Formula & Symmetry & Theory & Volume [Å³/atom] \\
\hline
In3Al4As6Sb & Imm2 & HSE06 & 25.9 \\